With mBEEF, we obtain for Cu10Hg4AlGa (Cmmm) (remark: doubtful: it includes the strain energy of another functional's geometry) a mixing energy relative to Cu₅Hg₂Al and Cu₅Hg₂Ga in the I4/mmm structure of 0.117 meV atom⁻¹.